Computed values

Formula  Space group  System  Functional  Remark  Result
tetragonal magnesium difluoride  -  O<sub>F</sub> defect  DD-RSH-CAM  further charges may be stable  zero-phonon line for hole capture in charge state -1 8.98 eV; Franck-Condon shift d<sub>FC</sub> for capture of a hole by a center of charge -1 1.98 eV; mean phonon energy ħω for hole capture at q = -1 65 meV; lower-bound estimate of the Huang–Rhys parameter S for hole trapping in charge state -1 30.4; ΔE<sub>b</sub> (classical, nonradiative hole capture, q = -1) 6.19 eV; emission peak energy for radiative hole capture in charge state -1 7.00 eV
CaNiCoF6  P42nm  (001) surface, ending in 2 F over Co, from the bulk band edges  DFT-HSE06  -  ionisation energy 6.88 eV
wurtzite AlN  P63mc  Ni on Al's site  r²SCAN with HSE06 band edges  -  ZPL energy for electron capture by the 0 charge state 2.92 eV; reorganization energy for electron capture by the q = 0 defect 0.63 eV; mean phonon energy ħω for electron capture at q = 0 86 meV; lower limit of the Huang-Rhys parameter for electron capture at q = 0 7.3; classical activation energy for non-radiative electron capture by a centre of charge 0 2.10 eV; PL band maximum ħω_max for radiative capture of a CBM electron in charge state 0 2.29 eV
BaY<sub>4</sub>Si<sub>5</sub>O<sub>17</sub>  P2<sub>1</sub>/m  Y<sub>Ba</sub> defect  DFT-HSE06  -  (+/0) defect level above the top of the valence band 5.84 eV; (+/0) defect level below the bottom of the conduction band 0.81 eV
LiTlNd2Mo4O16  C2/c  Li on Tl's site, in the growth that favours it most  r²SCAN with HSE06 band edges  further charges may be stable  formation energy at the VBM for charge state 0 0.57 eV
Rb<sub>3</sub>Pr<sub>3</sub>P<sub>4</sub>S<sub>16</sub>  P-1  v<sub>Rb</sub> defect, site 2i at 0.11 0.19 0.25  r²SCAN+rVV10 with HSE06 band edges  further charges may be stable  number of unpaired electrons in the 0 charge state 1; number of unpaired electrons in the -1 charge state 0.00
Ca<sub>3</sub>Al<sub>2</sub>P<sub>4</sub>  C2/c  P<sub>i</sub> defect, in the growth that favours it most  r²SCAN with HSE06 band edges  -  formation energy at the VBM for charge state -1 2.36 eV
CuTi<sub>2</sub>O<sub>2</sub>(PO<sub>4</sub>)<sub>2</sub>  P2<sub>1</sub>/c  (100) slab, outermost layer half a layer of Cu, subsurface O  DFT-r2SCAN  -  sphere-integrated magnetisation of the outermost copper atoms 0.64 μB
YZnAsO  P4/nmm  O vacancy  r²SCAN with HSE06 band edges  further charges may be stable  (2+/+) defect level above the top of the valence band 0.33 eV; (2+/+) defect level below the bottom of the conduction band 1.46 eV; (+/0) defect level above the top of the valence band 1.09 eV; (+/0) defect level below the bottom of the conduction band 0.70 eV
Be<sub>2</sub>Ge<sub>2</sub>AsP<sub>3</sub>  C2  v<sub>Be</sub> defect  DFT-HSE06  -  (2+/+) defect level above the top of the valence band 0.30 eV; (2+/+) defect level below the bottom of the conduction band 1.19 eV
M-type GdTaO4  C2/c  O migration by the vacancy mechanism, charge: -2, path: the easiest that leads in all three directions  r²SCAN on a learned potential's paths  -  energy barrier for 3D migration 1.03 eV
bcc elemental tantalum  -  F interstitial migration  DFT-r2SCAN  -  three-dimensional migration energy 0.49 eV
hafnium zirconate (HfZrO<sub>4</sub>)  Pc  La<sub>Hf</sub>–Ti<sub>Hf</sub> complex, an ordered alloy  DFT-r2SCAN  -  pairing energy ((La<sub>Hf</sub>-Ti<sub>Hf</sub>)<sup>0</sup> formed from La<sub>Hf</sub><sup>0</sup> + Ti<sub>Hf</sub><sup>0</sup>, positive = bound) 0.30 eV; pairing energy ((La<sub>Hf</sub>-Ti<sub>Hf</sub>)<sup>-</sup> formed from La<sub>Hf</sub><sup>-</sup> + Ti<sub>Hf</sub><sup>0</sup>, positive = bound) 0.24 eV; pairing energy ((La<sub>Hf</sub>-Ti<sub>Hf</sub>)<sup>2-</sup> formed from La<sub>Hf</sub><sup>-</sup> + Ti<sub>Hf</sub><sup>-</sup>, positive = bound) -0.03 eV; pairing energy ((La<sub>Hf</sub>-Ti<sub>Hf</sub>)<sup>3-</sup> formed from La<sub>Hf</sub><sup>-</sup> + Ti<sub>Hf</sub><sup>2-</sup>, positive = bound) -0.14 eV
strontium pyrotantalate (Sr<sub>2</sub>Ta<sub>2</sub>O<sub>7</sub>)  Cmc2<sub>1</sub>  v<sub>Sr</sub><sup>0</sup> defect, site 4a at 0 0.05 0, Sr-rich  DFT-r2SCAN  -  formation energy E<sub>f</sub> 9.79 eV
rutile (titanium(IV) oxide)  -  v<sub>O</sub>–v<sub>Ti</sub> complex  DFT-r2SCAN  sensitive to the host's soft mode; the host may rearrange around v_O–v_Ti(+2); a lower state of v_O–v_Ti(+2) may be missing; the host may rearrange around v_O–v_Ti(+1)  (2+/+) defect level above the top of the valence band -0.11 eV
dipotassium disilicate (K<sub>2</sub>Si<sub>2</sub>O<sub>5</sub>)  Cc  B<sub>Si</sub> defect, site 4a at 0.34 0.48 0.64, in the growth that favours it most  r²SCAN with HSE06 band edges  -  formation energy at the VBM for charge state +1 1.35 eV; formation energy at the VBM for charge state 0 1.69 eV; formation energy at the VBM for charge state -1 3.88 eV